{"compound": "NaBaVS4", "space_group": "Ama2", "method": "GGA-PBE", "V/N [Å³/atom]": 27.5}
{"compound": "CsCrO2", "space_group": "Pna21", "method": "r2SCAN+U", "V/N [Å³/atom]": 18.6}